Compound & Case & Method & Remark & Result \\
\hline
GaN(0001), with three F for every four top Ga atoms, after adsorbing 1.0 HF per nm² & 1.05 nm² cell & HSE06//r2SCAN+rVV10 & the polar slab has an unscreened field & vacuum level shift relative to the unmodified surface, referenced to the electrostatic potential deep in the slab -0.65 eV \\
OH-terminated α-cristobalite SiO2(101) with 4.9 single Si-OH groups per nm² & gain peak (mostly the O-H stretch of weakly hydrogen-bonded OH bonded to Si; the higher in wavenumber of 2 such) in the infrared difference spectrum (after less before, reacting groups only, field normal to the surface, 20 cm-1 line width) of the step O-SiMe3* + AlCl3 → O-AlCl2* + SiMe3Cl (earlier: SiMe3(NMe2) binds at O-H and loses NMe2 as HNMe2), 1.6 nm² cell & r2SCAN+rVV10 & such values missed their lab check in r2SCAN+rVV10; the product may have lower forms & harmonic wavenumber 3739 1/cm \\